formula; space group; case; functional; result
Mg5Zn4; I4/mmm; (100) surface plane, 13.1 Å slab; BEEF-vdW; calculated band gap 0.0 eV
Te (tellurium); Pm-3m; (001) surface plane, 13.0 Å slab; DFT (r2SCAN); "mean distance to the nearest neighbour 3.102 Å; distance between the film's outermost nuclei 9.467 Å; shortest distance between two atoms 3.016 Å"
CaPbSn2O6; Amm2; neutral O interstitial, 30-atom cell, from the pure elements; DFT (PBEsol); formation energy 0.4 eV
MoReS2Te2; Imm2; neutral Te-on-S antisite (next to 2 Mo and 1 Re), 24-site supercell; DFT (r2SCAN); "mean outward shift of the defect site's first shell of neighbours 0.043 Å; largest shift of a host atom 0.053 Å"